First-principles data

[r2SCAN+U] F6FeSnTl2 (Pmmn): calculated energy gap = 1.86 eV